reaction Ru(PhEt)(chd)* → Ru(cyclo[C(CH2CH2)CHCHCHCHCH])(chd)* + H* on Ru(10-15), PhEt: ethylbenzene, chd: 1,3-cyclohexadiene; harmonic transition-state theory on rev-vdW-DF2 (remark: this method missed its lab check on barriers); log₁₀ of the surface reaction probability per collision from the gas phase at 300 °C 0.0
wurtzite GaN (P63mc), interstitial Ir, net spin 1 μB at charge 0 and 0 μB at charge -1; DD-r2SCAN (remark: such values missed their lab check); energy released on relaxing charge state 0 from the equilibrium geometry of charge state -1 to its own 0.60 eV; Huang–Rhys factor S for relaxation in charge state 0 from the geometry of charge state -1 15; 1D effective phonon energy ħΩ, charge 0, 0/-1 CCD 34 meV; energy released on relaxing charge state -1 from the equilibrium geometry of charge state 0 to its own 0.66 eV; Huang–Rhys factor S for relaxation in charge state -1 from the geometry of charge state 0 16; 1D effective phonon energy ħΩ, charge -1, 0/-1 CCD 35 meV
amorphous gallium zinc oxide with an atomic Ga:Zn ratio of 1:5, Zn atom (neighbours O at 1.94, 1.95, 1.98 and 2.02 Å; nearest metal Zn at 2.90 Å; 4.73 Å from the defect) at an O vacancy holding one H (charge 0; as H on metal; the missing O was bonded to 1 Ga and 3 Zn; nearest metals Ga at 1.6 Å, Zn at 2.0 Å, Zn at 2.1 Å, Zn at 2.8 Å and Ga at 3.2 Å); LAK on r2SCAN geometries (remark: a learned potential made the glass; this form is never the stable one in HSE06); s-projected atomic spin population (PAW sphere) 0.002 electrons; l = 1 projected spin population in the atom's PAW augmentation sphere 0.002 electrons; local d spin magnetization in the PAW sphere 0.001 electrons
CH4 adsorbed on Si-terminated CoSi2(111); detailed balance with unit sticking on optB88-vdW//rev-vdW-DF2 (remark: the same calculation in rev-vdW-DF2 missed its lab check on binding energies); common logarithm of the desorption rate coefficient k_des in s⁻¹ at 200 °C 10.7; common logarithm of the desorption rate coefficient k_des in s⁻¹ at 300 °C 10.8; common logarithm of the desorption rate coefficient k_des in s⁻¹ at 400 °C 10.8
pair of neutral Sc and Hg atoms in vacuum, lowest electronic state found, relative to the separate atoms; scalar-relativistic ωB97M-V (remark: not checked against measurements); pair interaction energy at an interatomic distance of 0.7 Å 731.0 eV; pair interaction energy at an interatomic distance of 0.8 Å 434.4 eV; pair interaction energy at an interatomic distance of 0.9 Å 268.6 eV; pair interaction energy at an interatomic distance of 1 Å 171.8 eV; pair interaction energy at an interatomic distance of 1.1 Å 112.5 eV; pair interaction energy at an interatomic distance of 1.2 Å 74.95 eV
bare Ag(111), ordered monolayer of the phosphonic acid C10H6F17O3P (R-PO(OH)2 → RPO3H* + ½ H2, R = 1H,1H,2H,2H-perfluorodecyl), 2.32 molecules per nm², 1 per cell; BEEF-vdW on rev-vdW-DF2 geometries (remark: not checked against measurements); energy change per molecule on reaction of the gas with the uncoated surface (negative if energy is released) -1.52 eV; surface work function prior to functionalisation 4.65 eV
a free-standing (100) film of 3 cation layers cut from antipolar orthorhombic (Pbca) Hf0.5Zr0.5O2, indexed on a 10.0 × 5.2 × 5.1 Å cell, Hf and Zr in alternate planes, bare; r2SCAN+rVV10 (remark: not checked against measurements; it may have no barrier to the lower form; only metastable); surface stress f along the 5.06 Å cell axis (f > 0 for tension) -0.84 N/m; surface stress σ_s perpendicular to the 5.06 Å cell vector (negative if compressive) -0.85 N/m; abs. shear surface stress (along the 5.06 Å cell axis) 0.45 N/m
YNi₂B₂C (I4/mmm, tetragonal), r2SCAN structure; r2SCAN meta-GGA; ρ₀λ product along a (constant mean free path approximation) 9.31 ×10⁻¹⁶ Ω m²; (ρ₀λ)_c, constant mean free path 11.2 ×10⁻¹⁶ Ω m²; constant-mean-free-path ρλ (harmonic mean over the three principal axes) 9.87 ×10⁻¹⁶ Ω m²
Fe2P-type Pd₂Ge, r2SCAN structure; HSE06 + Boltzmann transport with a constant mean free path (remark: the same calculation in r2SCAN missed its lab check; the mean Hall coefficient's sign depends on the scattering that is assumed); ordinary Hall coefficient R_0 at 295 K in a weak field parallel to a (negative for electron-like carriers) 4.92 ×10⁻¹⁰ m³/C; R_H (ordinary, B → 0, B ∥ c, T = 295 K, negative if electron-like) -4.01 ×10⁻¹⁰ m³/C; ordinary Hall effect (OHE) coefficient averaged over orientations at 295 K (weak field, negative for electrons) 1.95 ×10⁻¹⁰ m³/C
bare amorphous InGaZnO4, O atom (bonded to C, and to Zn of the surface; accepting an H bond from O) of intact adsorbed hexafluoroacetylacetone (enol), coverage 0.86 per nm²; r2SCAN ΔSCF on r2SCAN+rVV10 geometries (remark: its lab check passed, but had no case like this; one small patch, and a learned potential made the glass; at best metastable, as a reacted form is lower; a bond of the surface opens); O 1s XPS binding energy referred to the vacuum level of the surface before adsorption and calibrated to a single measured peak 538.02 eV; ΔE_B(O 1s) relative to the substrate line 1.99 eV; initial-state O 1s chemical shift referenced to the substrate signal 0.98 eV; screening component of the substrate-referenced oxygen 1s binding-energy shift 1.01 eV
reactant complex of the gas-phase reaction Si(CH3)3(OCH3) + Si(OH)3(Si(OH)3) → Si(CH3)3(Si(OH)3) + Si(OH)3(OCH3), singlet; second reactant: a molecular model of an oxygen vacancy, which is an Si-Si bond; surface modeled: silica; ωB97X-D3(BJ); r_Si–O (bond formed during the reaction) 3.79 Å; bond order (Mayer) of the Si–O bond formed on going from reactants to products 0.00
H-covered InP(110) at a coverage of 12.2 H atoms/nm², starting from the clean surface, reaction 1/2 H2(g) → H(surface), 1.47 nm² cell; RPA@PBEsol//r2SCAN+rVV10 (remark: r2SCAN+rVV10 missed its lab check on metals; a rebuilt layer, which a real surface needn't reach); average reaction energy from zero to this coverage 0.04 eV